Q: What does B3LYP-D4/C-PCM with 12 explicit outer waters give for [WOF2(OH)3]²⁻ in aqueous solution (six-coordinate octahedral, total spin 1/2)?
A: The d_avg(W–F) is 2.088 Å, the average W–O distance to the oxo ligands is 1.734 Å, the average W–O(hydroxide) bond length is 2.019 Å, the number of solute–outer water hydrogen bonds with the solute as donor is 2 and the number of hydrogen bonds accepted from outer-sphere water molecules is 9.